Calculated properties

MgBe₂P₂ [P-3m1, No. 164], elements: metals by r2SCAN meta-GGA => minimum site-exchange energy of two unlike atoms 2.24 eV
MnFeGe [P-62m, No. 189], elements: metals by r2SCAN meta-GGA => minimum site-exchange energy of two unlike atoms 0.28 eV
K₂AuAs [Cmcm, No. 63], elements: metals by r2SCAN meta-GGA => minimum site-exchange energy of two unlike atoms 1.52 eV
SrCdGe [Pnma, No. 62], elements: metals by r²SCAN+rVV10 => minimum site-exchange energy of two unlike atoms 1.36 eV
CdSnBi₂ [I-42d, No. 122] by r²SCAN+rVV10 => minimum site-exchange energy of two unlike atoms 0.34 eV
BaAgScSeS2 [P21/m], elements: metals by r2SCAN meta-GGA => minimum site-exchange energy of two unlike atoms 1.34 eV
CuSi2P3 [Cc] by r2SCAN meta-GGA => minimum site-exchange energy of two unlike atoms 1.47 eV
CaAl₂As₂ [R-3m, No. 166], elements: metals by r²SCAN+rVV10 => minimum site-exchange energy of two unlike atoms 3.68 eV